Simulation summary

At the r²SCAN level, KLiNb2O6 (R3) (remark: doubtful) shows a me* of 2.19 m₀.
According to TASK, Cu2CdSnS4 (Fmm2) has a me* of 0.17 m₀.
According to SOGGA, Ba2CaAg2S4 (C2/m) has a me* of 0.28 m₀.
At the HSE06 level, Ba3SrO4 (Cmmm) (remark: doubtful) shows a me* of 0.51 m₀.
According to PBEsol, In7GaAl2P6As4 (C2) (remark: doubtful: it relaxed to a cell whose proportions differ from the given one's by over 8%) has a me* of 0.05 m₀.
According to r²SCAN, Mg3Zn3S5Se (P1) has a me* of 0.23 m₀.
At the r²SCAN level, SrTi3O7 (P21/m) shows a me* of 1.71 m₀.
At the TPSS level, a nanosheet of SnTeS4 (Pmn21) (thickness 1 layer) shows a me* of 0.44 m₀.
At the HSE06 level, GaAl3P2Sb2 (Cm) (remark: doubtful: two programs disagree under PBEsol) shows a me* of 0.32 m₀.
At the r²SCAN level, BeCd4S5 (I-4) shows a me* of 0.19 m₀.
According to PBEsol, BaSr2V2O8 (R3m) has a me* of 1.96 m₀.
At the r2SCAN+SOC level, In2Al3P4Sb (Cm) shows a me* of 0.34 m₀.
At the r²SCAN level, a nanosheet of H2P2ZrO6 (P-3) (thickness 1 layer) shows a me* of 1.19 m₀.
At the r²SCAN level, Ra2CaSeO6 (Fm-3m) shows a me* of 0.47 m₀.
At the mBJ level, NbNO (C2/m) shows a me* of 1.17 m₀.
According to HSE06+D3(BJ), GeSbTe (Pnna) has a me* of 0.39 m₀.
At the PBEsol level, Ba2CaF6 (Immm) shows a me* of 0.51 m₀.
According to mBJ, SnSiO4 (I41md) has a me* of 0.35 m₀.
According to rVV10, LaYO2Te (I4mm) has a me* of 4.14 m₀.
According to mTASK, a sheet of Nb2Mo2O11 (R-3m) (2 layers) has a me* of 0.57 m₀.
At the PBEsol level, MgTl2SiTeSe3 (Cm) shows a me* of 0.28 m₀.
According to WC, Na2AgCl3 (I4/mmm) has a me* of 0.38 m₀.
According to PBEsol, YAgS2 (P-421m) has a me* of 0.46 m₀.
According to r²SCAN, Sc4Ga2Ge3O15 (Cc) has a me* of 0.47 m₀.